Relaxed structures from a DFT study of interstitial Zn near the interface of amorphous HfO2 on amorphous In3GaZn2O8

They can include metastable forms and reference structures, such as a clean host or a free molecule. Learned potentials proposed many of the starting structures, and made any amorphous part.

A periodic cell (Ga10Hf40In30O160Zn21, charge +2), relaxed in r2SCAN:
261
Lattice="11 0 0 0 11 0 0 0 26.6804" pbc="T T T"
In 1.716 9.308 0.246
O 4.348 5.726 0.311
Zn 7.119 6.832 0.367
O 5.123 10.976 0.482
Ga 0.797 4.1 0.741
O 3.424 8.245 0.696
In 9.601 1.85 0.939
O 10.494 5.453 0.905
Zn 5.032 1.823 1.118
O 0.312 7.86 1.171
O 7.054 5.098 1.284
O 7.498 9.727 1.511
O 8.671 7.336 1.681
In 9.722 9.455 1.736
O 0.547 2.652 1.927
In 4.72 9.523 1.912
O 0.74 10.247 1.906
O 1.924 5.073 1.958
In 1.841 1.007 2.079
In 3.649 6.501 2.076
Zn 7.237 0.457 2.359
O 3.563 2.171 2.445
Zn 5.906 4.106 2.44
In 8.861 5.256 2.363
Ga 0.722 6.475 2.4
O 9.263 0.436 2.485
O 6.397 2.261 2.536
Zn 7.172 8.194 2.659
O 9.112 3.204 2.769
O 5.288 7.676 2.865
O 3.108 10.443 2.963
O 2.114 7.367 3.247
Zn 3.007 3.821 3.299
O 4.6 5.033 3.435
O 5.775 10.655 3.514
O 10.511 5.912 3.661
In 1.531 9.258 3.732
Zn 4.267 0.859 3.858
O 10.265 9.086 3.867
Zn 7.738 2.481 4.012
In 10.973 3.38 4.001
O 0.697 1.263 4.246
O 7.865 5.661 4.245
In 9.928 0.124 4.534
O 7.339 8.196 4.613
In 5.657 6.539 4.713
In 9.326 7.343 4.727
O 1.841 3.949 4.788
O 7.978 0.708 4.939
In 6.61 9.974 5.355
O 3.5 1.331 5.5
O 9.752 3.66 5.631
O 7.014 3.125 5.712
O 3.77 6.895 5.686
O 1.823 9.279 5.775
Ga 8.056 4.676 5.877
In 1.536 1.165 6.239
In 2.566 5.237 6.263
O 4.729 9.685 6.331
O 6.326 5.587 6.39
O 10.652 0.054 6.517
O 9.845 7.988 6.59
Ga 3.324 8.458 6.554
Ga 4.239 0.393 6.93
Zn 5.476 3.565 6.925
In 7.615 1.43 6.995
Zn 0.31 9.187 7.013
O 7.463 10.337 7.202
O 5.555 1.55 7.421
O 8.825 5.338 7.438
O 3.822 4.256 7.528
O 0.963 5.554 7.472
In 10.553 3.981 7.682
O 2.702 0.279 7.893
O 0.853 2.275 7.914
Ga 9.124 7.064 7.981
O 9.076 2.336 8.085
Zn 6.326 6.072 8.224
O 2.821 8.09 8.282
In 10.309 0.587 8.576
O 6.322 4.086 8.8
O 7.512 7.565 8.761
O 0.482 9.771 8.874
Zn 1.448 6.727 8.994
In 7.013 9.678 9.112
O 10.404 7.032 9.302
Zn 2.108 1.953 9.372
Zn 5.407 1.307 9.452
In 2.619 9.796 9.543
In 4.297 4.464 9.604
O 4.961 10.376 9.584
O 7.284 1.201 9.68
O 9.041 10.035 9.731
In 8.002 3.368 9.769
O 10.028 4.251 9.804
O 3.973 2.44 9.882
O 5.256 6.427 9.858
O 2.624 5.658 10.243
Ga 10.497 8.808 10.277
O 10.424 1.21 10.525
O 2.298 0.465 10.74
O 1.325 8.035 10.721
Ga 9.787 5.915 10.798
In 6.996 7.072 11.042
In 3.736 7.204 11.128
O 1.644 2.972 11.193
O 7.99 5.263 11.172
O 6.636 9.102 11.18
In 8.518 0.568 11.252
O 9.154 7.669 11.346
In 10.594 3.04 11.597
O 3.532 9.17 11.604
Ga 5.139 10.132 11.574
O 8.479 2.692 11.771
Zn 0.757 0.393 11.861
In 3.551 1.924 11.936
O 4.053 4.09 12.071
In 2.017 4.799 12.12
O 10.792 9.704 12.091
O 5.429 0.898 12.218
O 10.855 5.244 12.191
O 5.378 6.78 12.557
In 1.33 8.359 12.805
Zn 8.05 4.216 12.91
O 8.058 10.707 13.044
In 9.121 8.807 13.119
O 10.81 1.524 13.158
O 2.582 6.607 13.197
Ga 4.98 5.109 13.257
O 2.6 0.998 13.571
O 5.2 9.865 13.68
O 6.391 4.1 13.792
O 10.701 7.512 13.892
O 1.228 3.946 13.969
Zn 5.862 8.059 14.002
O 7.711 7.693 14.066
Hf 6.36 0.429 14.214
Zn 3.376 10.373 14.338
O 9.183 4.611 14.425
Hf 10.964 5.598 14.392
Zn 9.771 0.741 14.678
Hf 1.179 2.046 14.69
O 2.228 8.776 14.699
O 4.31 5.298 14.996
O 5.194 1.937 15.087
Hf 3.143 6.987 15.346
O 8.077 0.441 15.398
O 0.478 10.965 15.384
Zn 8.277 6.709 15.563
O 10.429 2.447 15.667
O 4.89 7.986 15.686
Hf 5.815 3.901 15.76
O 1.484 5.93 15.848
O 2.466 2.385 16.227
O 5.856 10.77 16.183
O 9.99 5.958 16.279
O 3.117 10.721 16.298
O 7.475 2.807 16.378
Hf 9.242 3.869 16.441
O 6.948 5.449 16.392
Hf 1.356 9.746 16.647
Hf 4.338 1.213 16.835
O 7.637 7.95 17.047
Hf 5.817 8.949 17.209
Hf 7.789 0.923 17.316
O 2.527 7.829 17.319
O 4.662 3.428 17.352
O 10.809 8.296 17.365
O 0.136 4.121 17.608
Hf 0.636 6.424 17.659
O 9.489 10.683 17.651
Hf 2.018 3.319 17.908
O 9.25 2.08 18.237
O 8.609 4.638 18.247
O 5.939 1.282 18.306
Hf 9.045 8.81 18.319
Hf 7.059 6.024 18.353
O 5.3 7.388 18.428
O 7.235 10.037 18.529
O 1.305 10.656 18.476
O 4.497 9.9 18.558
O 3.366 1.889 18.673
O 2.193 5.186 18.726
O 0.899 2.127 19.116
Hf 10.494 0.558 19.213
Hf 3.561 8.141 19.29
Hf 5.232 3.002 19.413
Hf 10.047 3.67 19.429
O 5.98 4.829 19.398
O 10.675 5.867 19.517
O 8.348 7.186 19.48
O 1.455 7.71 19.732
O 10.013 9.471 19.999
Hf 2.519 0.651 20.064
Hf 5.939 10.729 20.051
O 6.833 2.426 20.471
Hf 1.525 5.765 20.623
O 4.529 1.053 20.726
O 9.832 1.925 20.688
O 3.615 6.626 20.657
O 2.747 9.677 20.724
O 8.752 4.505 20.786
O 0.655 0.17 20.999
O 0.499 3.976 21.039
O 5.175 9.093 20.983
O 4.275 3.689 21.127
Hf 9.3 6.363 21.12
Hf 0.712 9.069 21.172
O 7.397 10.733 21.388
O 2.306 1.911 21.697
O 0.108 6.966 21.898
Hf 0.324 2.122 22.049
Hf 7.468 3.469 21.952
O 8.006 7.627 22.063
Hf 4.406 5.487 22.153
O 6.414 5.206 22.384
O 2.277 5.614 22.525
Hf 4.136 2.156 22.624
Hf 3.933 9.136 22.562
Hf 8.205 9.532 22.638
O 1.973 8.556 22.822
O 10.222 9.376 22.798
O 4.176 0.041 23.109
O 6.197 2.351 23.234
O 8.93 2.602 23.204
O 8.861 5.425 23.151
O 4.812 7.339 23.305
O 4.074 4.078 23.624
O 0.606 0.653 23.728
O 0.467 3.223 23.803
Hf 7.248 6.611 23.753
Hf 1.353 6.858 23.761
O 8.633 10.906 24.24
O 7.253 8.676 24.265
O 3.191 1.858 24.537
Hf 9.771 4.148 24.469
Hf 7.56 1.669 24.598
Hf 10.513 10.235 24.668
O 6.143 0.191 24.886
O 10.925 5.902 24.876
O 3.76 9.212 24.861
O 2.795 6.291 25.049
O 5.851 5.827 25.082
Hf 4.133 0.145 25.227
Hf 1.18 1.864 25.277
O 0.593 8.479 25.252
O 8.075 3.48 25.409
Hf 4.459 7.38 25.546
Hf 3.774 4.315 25.571
O 8.381 6.455 25.557
Hf 7.268 9.929 26.074
O 10.85 0.541 26.212
O 10.582 3.13 26.194
Zn 6.621 4.349 26.213
O 9.289 9.154 26.23
O 5.159 3.059 26.338
O 2.121 3.509 26.281
Hf 10.128 7.129 26.294
O 2.416 0.334 26.511
O 7.93 0.97 26.599
O 6.01 8.326 26.61

A periodic cell (Ga10Hf40In30O160Zn21, charge +2), relaxed in HSE06:
261
Lattice="11 0 0 0 11 0 0 0 26.6804" pbc="T T T"
O 4.344 5.764 0.308
In 1.711 9.301 0.252
Zn 7.134 6.832 0.35
O 5.11 10.988 0.499
Ga 0.796 4.094 0.745
O 3.433 8.274 0.694
In 9.617 1.84 0.94
O 10.501 5.456 0.904
Zn 5.038 1.832 1.139
O 0.31 7.867 1.169
O 7.081 5.103 1.28
O 7.505 9.735 1.512
O 8.67 7.345 1.673
In 9.723 9.463 1.736
O 0.574 2.636 1.925
O 1.929 5.09 1.937
In 4.71 9.542 1.926
O 0.74 10.249 1.902
In 1.865 0.997 2.024
In 3.654 6.525 2.071
Zn 7.236 0.454 2.38
Zn 5.924 4.122 2.431
In 8.879 5.264 2.367
Ga 0.727 6.481 2.393
O 9.268 0.441 2.482
O 3.56 2.164 2.462
O 6.421 2.277 2.537
Zn 7.17 8.199 2.656
O 9.149 3.218 2.77
O 5.281 7.696 2.87
O 3.092 10.445 2.958
O 2.118 7.391 3.216
Zn 3.007 3.842 3.271
O 4.608 5.053 3.411
O 5.76 10.662 3.529
O 10.504 5.961 3.647
In 1.523 9.263 3.722
Zn 4.23 0.851 3.882
O 10.259 9.102 3.862
Zn 7.764 2.487 4.01
In 10.99 3.347 4.015
O 7.88 5.669 4.241
O 0.674 1.266 4.287
In 9.925 0.123 4.537
O 7.335 8.203 4.611
In 5.638 6.542 4.711
In 9.319 7.359 4.714
O 1.839 3.998 4.753
O 7.982 0.699 4.933
In 6.599 9.968 5.356
O 3.471 1.295 5.534
O 9.767 3.675 5.624
O 7.034 3.127 5.712
O 3.754 6.888 5.685
O 1.812 9.278 5.758
Ga 8.066 4.681 5.866
In 1.522 1.098 6.266
In 2.559 5.226 6.265
O 4.722 9.675 6.328
O 6.334 5.598 6.366
O 10.633 0.024 6.524
Ga 3.31 8.456 6.545
O 9.851 7.943 6.581
Zn 5.492 3.561 6.931
Ga 4.24 0.372 6.956
In 7.612 1.426 6.98
Zn 0.297 9.166 7.01
O 7.441 10.343 7.197
O 5.558 1.544 7.406
O 8.821 5.31 7.442
O 3.843 4.283 7.518
O 0.974 5.504 7.491
In 10.551 3.951 7.677
O 2.704 0.241 7.914
O 0.848 2.241 7.911
Ga 9.132 7.03 7.976
O 9.08 2.305 8.064
Zn 6.33 6.055 8.212
O 2.787 8.093 8.264
In 10.293 0.57 8.581
O 7.519 7.549 8.744
O 6.327 4.081 8.805
O 0.454 9.757 8.877
Zn 1.45 6.705 9.002
In 7.023 9.646 9.1
O 10.401 7.012 9.305
Zn 5.422 1.314 9.447
Zn 2.107 1.927 9.377
In 4.293 4.458 9.589
In 2.585 9.764 9.556
O 5.019 10.382 9.559
O 7.296 1.258 9.703
O 9.022 10.038 9.736
In 8.01 3.362 9.762
O 10.018 4.23 9.794
O 3.974 2.443 9.879
O 5.253 6.406 9.856
O 2.639 5.653 10.258
Ga 10.482 8.795 10.281
O 10.416 1.192 10.525
O 2.299 0.442 10.744
O 1.308 8.039 10.727
Ga 9.785 5.896 10.795
In 6.989 7.045 11.018
In 8.51 0.58 11.25
O 1.641 2.96 11.188
O 7.994 5.259 11.168
In 3.756 7.174 11.154
O 6.631 9.061 11.163
O 9.149 7.655 11.335
O 3.562 9.145 11.533
Ga 5.153 10.12 11.537
In 10.601 3.022 11.584
O 8.503 2.697 11.77
Zn 0.747 0.377 11.86
In 3.551 1.91 11.923
O 4.041 4.069 12.088
In 2.019 4.778 12.117
O 10.783 9.684 12.1
O 5.418 0.878 12.203
O 10.859 5.22 12.178
O 5.392 6.748 12.556
In 1.297 8.313 12.804
Zn 8.043 4.201 12.912
O 8.04 10.694 13.016
In 9.104 8.796 13.094
O 10.825 1.522 13.162
O 2.593 6.597 13.175
Ga 4.968 5.088 13.267
O 2.615 1.004 13.564
O 5.194 9.858 13.669
O 6.383 4.086 13.793
O 10.681 7.481 13.873
O 1.238 3.942 13.96
Zn 5.863 8.053 13.984
O 7.718 7.734 14.099
Hf 6.362 0.412 14.2
Zn 3.369 10.365 14.33
O 9.177 4.606 14.43
Hf 10.959 5.572 14.383
Zn 9.792 0.754 14.704
Hf 1.196 2.039 14.683
O 2.22 8.765 14.674
O 4.316 5.296 15.004
O 5.21 1.923 15.09
Hf 3.138 6.988 15.346
O 8.08 0.449 15.38
O 0.498 10.972 15.4
Zn 8.282 6.706 15.567
O 10.451 2.464 15.663
O 4.888 7.979 15.676
Hf 5.824 3.892 15.762
O 1.481 5.924 15.831
O 2.474 2.38 16.231
O 5.875 10.766 16.186
O 10 5.945 16.273
O 3.128 10.713 16.292
O 7.481 2.8 16.386
Hf 9.245 3.864 16.448
O 6.959 5.435 16.396
Hf 1.374 9.741 16.656
Hf 4.346 1.212 16.834
O 7.637 7.933 17.066
Hf 5.815 8.936 17.199
Hf 7.784 0.912 17.304
O 4.681 3.4 17.347
O 2.513 7.824 17.297
O 10.806 8.291 17.374
O 0.135 4.117 17.616
Hf 0.639 6.417 17.643
O 9.473 10.679 17.659
Hf 2.012 3.312 17.906
O 9.257 2.076 18.229
O 8.62 4.64 18.249
O 5.943 1.268 18.318
Hf 9.044 8.806 18.328
Hf 7.067 6.019 18.354
O 5.306 7.385 18.428
O 4.498 9.89 18.543
O 7.227 10.023 18.526
O 1.301 10.66 18.476
O 3.37 1.895 18.676
O 2.188 5.179 18.717
O 0.905 2.124 19.121
Hf 10.493 0.56 19.208
Hf 3.595 8.139 19.335
Hf 5.24 2.992 19.418
Hf 10.049 3.669 19.431
O 5.982 4.816 19.376
O 10.687 5.876 19.519
O 8.354 7.183 19.49
O 1.488 7.715 19.749
O 10.02 9.477 19.998
Hf 5.914 10.703 20.03
Hf 2.51 0.663 20.064
O 6.833 2.432 20.486
Hf 1.532 5.769 20.617
O 4.524 1.04 20.723
O 9.838 1.927 20.683
O 3.621 6.589 20.658
O 2.734 9.697 20.737
O 8.754 4.505 20.786
O 5.114 9.047 20.936
O 0.65 0.18 20.995
O 0.499 3.977 21.034
O 4.301 3.68 21.146
Hf 9.311 6.358 21.119
Hf 0.716 9.075 21.171
O 7.345 10.679 21.391
O 2.312 1.912 21.702
O 0.117 6.969 21.895
Hf 0.328 2.126 22.043
Hf 7.466 3.48 21.96
O 8.026 7.62 22.074
Hf 4.401 5.478 22.176
O 6.413 5.215 22.393
O 2.275 5.613 22.525
Hf 4.146 2.146 22.628
Hf 3.925 9.139 22.568
Hf 8.213 9.525 22.641
O 1.977 8.557 22.823
O 10.232 9.379 22.8
O 4.202 0.036 23.114
O 8.859 5.414 23.148
O 6.205 2.352 23.244
O 8.928 2.606 23.207
O 4.811 7.348 23.304
O 4.072 4.067 23.642
O 0.602 0.659 23.724
O 0.458 3.219 23.805
Hf 7.256 6.611 23.753
Hf 1.354 6.859 23.756
O 8.639 10.901 24.233
O 7.268 8.676 24.262
O 3.191 1.835 24.538
Hf 9.77 4.151 24.474
Hf 7.573 1.666 24.596
Hf 10.52 10.238 24.667
O 6.151 0.196 24.908
O 10.929 5.908 24.875
O 3.761 9.218 24.853
O 2.806 6.302 25.04
O 5.856 5.841 25.089
Hf 4.141 0.14 25.236
Hf 1.183 1.87 25.266
O 0.599 8.485 25.258
O 8.073 3.479 25.4
O 8.396 6.454 25.546
Hf 4.468 7.397 25.547
Hf 3.766 4.345 25.582
Hf 7.287 9.931 26.076
O 10.862 0.547 26.202
O 10.579 3.129 26.202
Zn 6.626 4.347 26.215
O 9.302 9.159 26.234
O 2.115 3.517 26.27
Hf 10.133 7.131 26.298
O 5.136 3.102 26.384
O 2.416 0.323 26.521
O 7.957 0.97 26.589
O 6.025 8.334 26.6

A periodic cell (Ga10Hf40In30O160Zn21, charge +2), relaxed in HSE06:
261
Lattice="11 0 0 0 11 0 0 0 26.6804" pbc="T T T"
Zn 6.73 6.209 0.02
O 7.93 1.41 0.121
Zn 7.093 3.232 0.289
O 4.517 5.773 0.333
In 1.702 9.323 0.265
O 4.772 0.082 0.603
Ga 0.919 4.111 0.697
O 3.448 8.311 0.674
O 10.575 5.465 0.93
In 9.802 1.842 1.018
Zn 4.754 1.885 1.241
O 0.323 7.897 1.172
O 7.17 4.888 1.328
O 7.453 9.748 1.371
O 8.767 7.379 1.808
In 9.723 9.431 1.762
O 2.004 5.121 1.908
O 0.77 10.299 1.933
O 0.611 2.712 1.959
In 3.676 6.572 2.014
In 4.622 9.614 2.01
Zn 7.212 0.528 2.09
In 8.919 5.291 2.374
Ga 0.738 6.473 2.364
Zn 7.103 8.121 2.427
O 9.257 0.399 2.486
In 1.737 1.049 2.504
O 6.401 2.35 2.464
Zn 5.925 4.199 2.62
O 3.479 2.209 2.655
O 9.169 3.228 2.835
O 5.242 7.761 2.859
O 2.129 7.374 3.204
O 3.058 10.462 3.167
Zn 2.989 3.961 3.328
O 4.593 5.151 3.474
O 5.79 10.762 3.478
O 10.563 5.918 3.672
In 1.498 9.192 3.78
O 10.284 9.116 3.897
Zn 4.287 0.88 3.994
Zn 7.736 2.453 3.986
In 10.953 3.527 4.077
O 7.9 5.674 4.249
O 0.624 1.351 4.344
In 9.895 0.135 4.55
O 7.293 8.234 4.505
In 5.63 6.659 4.742
In 9.264 7.376 4.65
O 1.822 4.068 4.804
O 7.977 0.732 4.96
In 6.61 9.999 5.297
O 3.445 1.34 5.597
O 7 3.145 5.69
O 9.743 3.71 5.696
O 3.746 6.945 5.713
O 1.778 9.27 5.814
Ga 8.041 4.695 5.887
In 1.507 1.092 6.325
In 2.559 5.288 6.311
O 4.715 9.713 6.292
O 6.326 5.641 6.358
O 10.618 0.031 6.527
O 9.798 7.923 6.546
Ga 3.305 8.502 6.588
Zn 5.472 3.572 6.928
Ga 4.239 0.383 6.995
In 7.593 1.442 6.991
Zn 0.231 9.15 7.013
O 7.412 10.35 7.174
O 5.548 1.567 7.424
O 3.843 4.314 7.532
O 8.764 5.299 7.499
O 0.959 5.527 7.524
In 10.538 3.968 7.712
O 2.695 0.221 7.935
O 0.829 2.245 7.946
Ga 9.104 7.03 7.968
O 9.066 2.307 8.076
Zn 6.324 6.052 8.216
O 2.812 8.094 8.304
In 10.268 0.571 8.594
O 7.499 7.564 8.745
O 6.314 4.078 8.805
O 0.428 9.753 8.873
Zn 1.438 6.722 9.032
In 7.004 9.655 9.084
O 10.372 7.022 9.3
Zn 2.08 1.939 9.413
Zn 5.414 1.327 9.471
In 4.289 4.459 9.603
In 2.557 9.762 9.576
O 5.008 10.394 9.55
O 7.287 1.263 9.704
O 9.001 10.044 9.733
In 8.001 3.372 9.766
O 10.017 4.23 9.812
O 3.956 2.446 9.888
O 5.252 6.4 9.863
O 2.634 5.657 10.269
Ga 10.457 8.797 10.283
O 10.405 1.192 10.537
O 1.285 8.04 10.726
O 2.286 0.442 10.758
Ga 9.778 5.902 10.798
In 6.987 7.054 11.014
O 1.629 2.96 11.203
O 7.988 5.263 11.166
In 3.761 7.173 11.157
O 6.615 9.065 11.153
In 8.493 0.584 11.252
O 9.139 7.66 11.343
O 3.55 9.143 11.534
Ga 5.141 10.121 11.533
In 10.589 3.022 11.603
O 8.491 2.7 11.772
Zn 0.735 0.374 11.873
In 3.546 1.911 11.936
O 4.036 4.067 12.092
In 2.015 4.779 12.122
O 10.775 9.682 12.104
O 5.411 0.877 12.196
O 10.855 5.228 12.18
O 5.393 6.744 12.558
In 1.292 8.31 12.806
Zn 8.036 4.207 12.91
O 8.029 10.688 13.012
In 9.102 8.797 13.105
O 10.814 1.516 13.168
O 2.594 6.596 13.172
Ga 4.967 5.085 13.27
O 2.607 0.996 13.567
O 5.187 9.854 13.659
O 6.378 4.076 13.79
O 10.678 7.482 13.879
O 1.228 3.934 13.959
Zn 5.863 8.053 13.978
O 7.717 7.731 14.101
Hf 6.362 0.4 14.201
Zn 3.366 10.357 14.33
O 9.177 4.6 14.424
Hf 10.959 5.571 14.384
Zn 9.793 0.738 14.71
Hf 1.191 2.031 14.687
O 2.22 8.756 14.673
O 4.318 5.286 15.008
O 5.211 1.91 15.084
Hf 3.143 6.981 15.346
O 8.084 0.415 15.381
O 0.501 10.959 15.398
Zn 8.287 6.694 15.56
O 10.443 2.445 15.663
O 4.895 7.969 15.67
Hf 5.828 3.875 15.76
O 1.485 5.915 15.821
O 2.479 2.367 16.221
O 5.873 10.746 16.175
O 10.005 5.933 16.27
O 3.127 10.7 16.291
O 7.485 2.777 16.377
Hf 9.243 3.853 16.439
O 6.978 5.41 16.389
Hf 1.374 9.724 16.654
Hf 4.353 1.191 16.83
O 7.65 7.911 17.064
Hf 5.829 8.917 17.192
Hf 7.796 0.891 17.303
O 4.682 3.381 17.342
O 2.524 7.807 17.291
O 10.819 8.271 17.375
O 0.148 4.095 17.597
Hf 0.653 6.395 17.638
O 9.489 10.654 17.658
Hf 2.025 3.294 17.901
O 9.261 2.05 18.229
O 8.638 4.619 18.241
O 5.954 1.247 18.308
Hf 7.084 5.997 18.347
Hf 9.058 8.78 18.327
O 5.322 7.361 18.414
O 4.515 9.869 18.53
O 7.241 10.005 18.515
O 1.305 10.639 18.474
O 3.376 1.871 18.665
O 2.195 5.161 18.699
O 0.909 2.104 19.114
Hf 10.499 0.534 19.211
Hf 3.614 8.113 19.327
Hf 5.25 2.97 19.41
Hf 10.075 3.638 19.416
O 6.002 4.785 19.36
O 10.709 5.849 19.508
O 8.374 7.152 19.484
O 1.506 7.693 19.749
O 10.022 9.448 20.007
Hf 5.928 10.68 20.02
Hf 2.515 0.643 20.056
O 6.83 2.382 20.498
Hf 1.559 5.744 20.616
O 3.636 6.534 20.611
O 4.529 1.007 20.701
O 9.842 1.907 20.68
O 2.744 9.681 20.733
O 8.766 4.457 20.764
O 5.124 9.019 20.907
O 0.656 0.154 20.989
O 0.517 3.957 21.023
O 4.291 3.651 21.114
Hf 9.349 6.306 21.098
Hf 0.733 9.048 21.173
O 7.373 10.622 21.381
O 2.327 1.87 21.707
O 0.143 6.943 21.893
Hf 0.335 2.1 22.047
Hf 7.528 3.403 21.957
O 8.067 7.553 22.067
Hf 4.426 5.457 22.154
O 6.451 5.136 22.359
O 2.309 5.597 22.526
Hf 3.934 9.146 22.543
Hf 4.173 2.122 22.603
Hf 8.25 9.463 22.612
O 1.984 8.547 22.829
O 10.252 9.372 22.802
O 4.318 0.036 23.11
O 8.924 5.349 23.112
O 8.988 2.514 23.212
O 4.729 7.331 23.218
O 6.26 2.25 23.254
O 4.139 4.037 23.614
O 0.596 0.664 23.709
Hf 7.308 6.481 23.727
O 0.501 3.209 23.787
Hf 1.383 6.833 23.773
O 7.239 8.561 24.178
O 8.623 10.809 24.298
O 3.253 1.844 24.506
Hf 9.807 4.116 24.479
Hf 7.607 1.635 24.605
Hf 10.571 10.231 24.671
O 3.86 9.219 24.78
O 10.937 5.893 24.877
O 5.769 5.825 24.954
O 2.818 6.274 25.09
O 6.238 0.14 25.155
Hf 4.153 0.15 25.229
O 0.603 8.454 25.25
Hf 1.244 1.864 25.256
O 8.035 3.536 25.282
Hf 4.45 7.415 25.454
Hf 3.991 4.324 25.573
O 8.39 6.422 25.556
Hf 7.315 9.621 25.958
O 2.288 0.167 26.154
O 10.782 0.594 26.186
O 10.671 3.175 26.206
O 9.341 9.114 26.234
O 2.262 3.512 26.256
Hf 10.124 7.102 26.305
O 5.214 3.004 26.435
O 6.087 8.13 26.543
